Within PBEsol+D3(BJ), AuNa$_{3}$O (space group Pm-3m, cubic) is found to have an effective mass of electrons of 0.22 m_0.